B3LYP-D4/C-PCM run on the first transition state in the aqueous cleavage of the Si-C bond of Si(OH)3-CH3 (a cluster model of a low-k organosilicate) by OH⁻, no further explicit waters, etchant at 1 mol/L, associative path; at this point: Si-O forms finished: Si–C_LG distance (LG: leaving group) = 1.863 Å, imaginary-mode frequency ν_i (magnitude) = 200 cm-1, bond-forming Si–O distance = 2.383 Å, entering group–reaction centre–leaving group angle = 86 deg